Computed values

formula; space group; case; measured; theory; remark; electron affinity (EA) [eV]
BeCdSe2 (100) surface; Pna21, no. 33; 10.1-Å-thick slab; -; HSE; -; 3.48
Sr2Zr2Sb2OF2 (100) surface; I4/mmm, no. 139; 4.3-Å-thick slab; -; HSE; -; 2.92
KCuCl2; -; (11-20) thin film, ca. 10 Å thick, in the ordered crystal's own setting, outermost K sites occupied by Na; -; HSE; -; 2.09
CsMgInAs2 (010) surface; C2/m, no. 12; 4.4-Å-thick slab; -; MS0; -; 2.52
ordered AlP0.2Sb0.8 (100) surface; I-4, no. 82; 19.0-Å-thick slab; -; DFT-LDA; -; 4.57
Ba2OHI (100) surface; C2/m, no. 12; 18.2-Å-thick slab; -; HSE; -; 1.28
HfSn2Se6; P-31m, no. 162; freestanding sheet, layer count 2; -; r2SCAN+D3(BJ); -; 5.73
YSO; Cmce; (110) surface, 7.7 Å film; -; HISS+SOC; -; 1.89
Al3PAs2 (110) surface; Cmc21, no. 36; 11.9-Å-thick slab; -; DFT-LDA; -; 4.05
Al3B2As5 (100) surface; Imm2, no. 44; 5.6-Å-thick slab; -; HSE; -; 5.11
ordered PtS1.5Se0.5; P2/m, no. 10; freestanding sheet, layer count 2; -; r2SCAN+D3(BJ); -; 4.79
TiBr2; C2/m, no. 12; freestanding sheet, layer count 3; -; rVV10; -; 4.31
Pb3SnS3Se; R3m; (11-20) surface, 8.4 Å film; -; r²SCAN; -; 3.21
AgCuAl2S4; I-42m; (100) surface, 8.0 Å film; -; r²SCAN; -; 4.87
ordered W0.5Mo0.5S1.5Se0.5; Pmc21, no. 26; freestanding sheet, layer count 2; -; HISS+SOC; doubtful; 4.58
BaAgI3 (001) surface; C2/m, no. 12; 20.3-Å-thick slab; -; HSE; -; 2.22
ordered In0.4Ga0.2Al0.4As (100) surface; C2, no. 5; 9.2-Å-thick slab; -; GGA-PBEsol; -; 3.97
ZnSe; R3m; (11-20) surface, 9.9 Å film; ZnSe (cubic, F-43m): electron affinity 4.09 eV; GGA-PBEsol; -; 3.80
Ra2TeF2 (100) surface; I4/mmm, no. 139; 8.9-Å-thick slab; -; HSEsol; -; 1.56
VTe2H; R3m, no. 160; freestanding sheet, layer count 1; -; DFT-LDA; -; 4.28
MgGeSb2 (11-20) surface; P3m1, no. 156; 8.9-Å-thick slab; -; WC; -; 4.65
LiLuSTe (11-20) surface; P3m1, no. 156; 10.2-Å-thick slab; -; AM05; -; 2.90
ordered Mg0.25Cd0.75S0.5Se0.5 (11-20) surface; R3m, no. 160; 4.2-Å-thick slab; -; r2SCAN+D3(BJ)-ATM; -; 3.54
SnSiGe2; Pmc21; (010) surface, 7.1 Å film, hydrogen-capped; -; optB86b-vdW; -; 3.87
Sc2GeTe4; P-1; (001) surface, 19.2 Å film; -; HSE; -; 4.52
CsAlCl4 (100) surface; Pnma, no. 62; 17.5-Å-thick slab; -; GGA-PBEsol; -; 1.67
CaWO4 (010) surface; P2/c, no. 13; 11.5-Å-thick slab; -; MGGAC; -; 3.32
WTiO4; -; (110) film, about 7 Å thick ({100} on the underlying tetragonal axes), with Se for the outermost O; -; GGA-PBEsol; -; 5.05
wolframite-type MgWO4 (001) surface; P2/c, no. 13; 4.9-Å-thick slab; -; GGA-PBEsol; -; 3.36
HfSn2S3Se3; -; Pb-for-Sn substitution (Pb_Sn) (next to 4 S and 2 Se) in a sheet, 25% Pb doping; -; HISS; -; 5.81
BeCdO2 (110) surface; I-42d, no. 122; 8.2-Å-thick slab; -; r²SCAN; -; 3.94
NaBi2NbO6 (010) surface; P21/c, no. 14; 9.1-Å-thick slab; -; r²SCAN; -; 3.08